Simulation summary

Calculations on ZrSiC2 [P6_3mc, No. 186] with PET-OMAD-S (machine-learned potential) yield a mean atomic volume of 13.2 Å^3/atom.